Simulation summary

According to transition-state theory on r2SCAN+rVV10, the reaction [C6H4N3]* + MoCl5 → Cl* + [C6H4N3]MoCl4 at a full inhibitor layer of benzotriazole (bound by benzotriazole + NH2* → C6H4N3* + NH3; 3.4 per nm²), less one molecule per cell, on amorphous Si3N4 with 4.3 NH2 and 4.3 NH per nm² (1.16 nm² cell, gas at 10 Pa) (remark: not checked against measurements; its edge-sharing tetrahedra may be unusually reactive; one patch of a glass that a learned potential made; the slab has a lower form; with estimated vibrations) has a log10 of the prefactor of the reaction from the adsorbed state in s⁻¹ (400 °C) of 13.2 and a log10 of the rate constant of the reaction from the adsorbed state in s⁻¹ (400 °C) of 4.6.
According to r2SCAN with HSE06 band edges + a polaron self-interaction correction, Gd_Zr in monoclinic hafnium zirconate (HfZrO4) (#4) (alloy with ordered site occupancies) (remark: a charge may not be stable; such peaks were too low in GaN; this method missed its lab check on levels) has an emission peak if radiative (electron capture at charge 0) of 3.89 eV.
At the RPBE on rescaled r2SCAN geometries level, the V_Pd–N complex in hexagonal dipalladium silicide (Pd2Si) (#189) (lowest in energy of the symmetry-distinct Pd sites) (remark: not checked against measurements) shows a log10 of the vacancies per host atom needed to trap half of the N (100 °C) of -7.4, a log10 of the vacancies per host atom needed to trap half of the N (400 °C) of -4.4 and a log10 of the vacancies per host atom needed to trap half of the N (800 °C) of -3.0.
According to HSE06 on r2SCAN geometries, an In atom (bonded to 5 O; 3.45 Å from the defect) at an O vacancy holding one H (charge -1; as H on metal; the missing O was bonded to 2 In and 2 Ga; nearest metals Ga at 2.0 Å, In at 2.1 Å, In at 2.2 Å, Ga at 2.2 Å and In at 3.5 Å) in amorphous In-Ga-Zn-O (In:Ga:Zn = 3:2:1) (remark: such values missed their lab check, which had only other elements; a learned potential made the glass; metals trap two of the electrons, and in HSE06 such forms are almost never as stable as charge +1) has a quadrupole coupling C_Q of ¹¹⁵In of -96 MHz.
According to optB88-vdW//rev-vdW-DF2, *CH3CCHC → *CH2CCHC + *H on the Co/Si-terminated CoSi2(110) facet (remark: not checked against measurements) has a reaction energy (each species adsorbed separately) of 0.33 eV.
According to GGA-PBEsol, the band of the bend of OH bonded to Si (the higher in wavenumber of 2 such; one mode per cell) on 4H-SiC(0001):OH (1 OH per top Si) (cell area 1.0 nm²) (remark: not checked against measurements; an idealized termination; rough, from few k-points) has an infrared intensity (per cell, summed over both in-plane directions) of 1700 km/mol.
At the r²SCAN level, Va_Ir in orthorhombic iridium monosilicide (IrSi) (#62) (remark: not checked against measurements; the perfect crystal would probably distort at 0 K; a lower path may exist; the crystal distorts easily, so it may depend on the cell; an unusually small prefactor, for which the harmonic approximation is untested) shows a Vineyard attempt frequency (along b) of 0.0057 THz.
At the PBE0-D3(BJ)//ωB97X-D3(BJ) level, the gas-phase dissociative ionization e⁻ + MgH(NMe2) → Mg(NMe2) + H⁺ + 2 e⁻ (remark: not checked against measurements) shows a thermochemical threshold energy at 0 K of 16.41 eV.
According to B2GP-PLYP-D3(BJ)//ωB97X-D3(BJ), the gas-phase dissociative ionization e⁻ + CuCl(py) → CuCl⁺ + pyridine + 2 e⁻ (py: pyridine) (remark: not checked against measurements) has a thermochemical threshold energy at 0 K of 12.18 eV.
At the ωB97M-V//ωB97X-D3(BJ) level, the gas-phase reaction e + Si(SiCl3) → Si⁺ + SiCl3 + 2e (remark: not checked against measurements) shows a thermochemical threshold energy at 0 K of 10.70 eV.
According to r²SCAN, Nb_Ni in MnP-type nickel monosilicide (#62) (remark: not checked against measurements) has a lowest principal value of the elastic dipole (positive if it expands the crystal) of 11.1 eV, a middle principal value of the elastic dipole (positive if it expands the crystal) of 11.9 eV and a highest principal value of the elastic dipole (positive if it expands the crystal) of 16.8 eV.
According to LAK with a full core hole on r2SCAN geometries, an O atom (neighbours Zn at 1.88 Å (which has 4 O), Zn at 2.02 Å (5 O), Zn at 2.06 Å (4 O), In at 2.32 Å (4 O); 3.4 Å from the defect) at an O vacancy (charge 0; the missing O was bonded to 1 In and 3 Zn; nearest metals Zn at 1.7 Å, In at 1.9 Å, Zn at 1.9 Å, Zn at 2.2 Å and Zn at 3.0 Å) in amorphous In-Zn oxide (In:Zn = 1:3) (1 eV broadening, energy scale calibrated to ZnO's measured peak) (remark: such values missed their lab check; a learned potential made the glass; it may ionize in a larger cell) has an onset of the O K-edge absorption (where the cross-section reaches 0.25 Mb) of 531.22 eV, a centroid of the O K-edge absorption (over 528 to 548 eV) of 538.47 eV, a peak energy of the O K-edge absorption (1st of 4 peaks) of 533.2 eV, a peak energy of the O K-edge absorption (2nd of 4 peaks) of 536.1 eV, a peak energy of the O K-edge absorption (3rd of 4 peaks) of 538.5 eV and a peak energy of the O K-edge absorption (4th of 4 peaks) of 540.6 eV.
According to r2SCAN+rVV10, the reaction Si-O + NH3 → Si-NH2 + H-O of one molecule with one Si-O bond in SiO2 (amorphous, Si:OH = 6:1, model formula Si36O75H6) (scission of one 1.62 Å bond chosen for its low-energy product, with 4 O around the attacked silicon and 2 Si subtending 152° at the leaving oxygen) (remark: not checked against measurements; the glass is a bond-switching model) has an energy of the molecule beside the bond before it reacts (relative to the free gas and the empty glass) of -0.83 eV.
According to scalar-relativistic r2SCAN, the isolated neutral Zn–Te diatomic system (lowest state found, a positive value means Te is the positive end of the dipole) has a dipole moment (2.2 Å apart) of -3.93 D and a dipole moment (2.4 Å apart) of -4.26 D.
According to r2SCAN+rVV10//rev-vdW-DF2, the reaction Pt(CH3C(O)CHC(CH2)O)(acac)* → Pt(acac)* + CH3C(O)CHC(CH2)O* on Si-terminated PtSi(011) (axes b < a < c) (acac: acetylacetonate) (remark: the same calculation in rev-vdW-DF2 missed its lab check; the barrier may be far too high, as the path may not begin at the reactant's lowest pose) has an activation barrier from the adsorbed reactant of 0.52 eV.
According to transition-state theory with Eckart tunneling on ωB97M-V//ωB97X-D3(BJ), the reaction of Ir(CH2CHCH2)(CO)3 with CH3OH to form Ir(CH3O)(CO)3 and CH3CHCH2 in the gas phase (remark: this method missed its lab check on rates) has a log10 of the rate constant in cm³ molecule⁻¹ s⁻¹ (100 °C, high-pressure limit) of -26.4, a log10 of the rate constant in cm³ molecule⁻¹ s⁻¹ (200 °C, high-pressure limit) of -24.0, a log10 of the rate constant in cm³ molecule⁻¹ s⁻¹ (300 °C, high-pressure limit) of -22.4 and a log10 of the rate constant in cm³ molecule⁻¹ s⁻¹ (400 °C, high-pressure limit) of -21.2.